rev-vdW-DF2 gives the reaction Ru(PhEt)(chd)* → Ru(PhEt)* + chd* on Ru(10-11) (PhEt: ethylbenzene, chd: 1,3-cyclohexadiene) (remark: this method missed its lab check; only an estimate, as no saddle converged) an E_TS − E(gas-phase reactant) of 0.38 eV.
optB88-vdW//rev-vdW-DF2 gives *CH3CH(CH3)OH → *CH3C(CH3)OH + *H on PF3*-precovered Mo(110), 3.6 PF3* nm⁻² (1.12 nm² of surface per periodic cell) (remark: the same calculation in rev-vdW-DF2 missed its lab check on clean surfaces' barriers; any barrier to entering the layer is left out) an E_TS − E(gas-phase reactant) of -0.43 eV.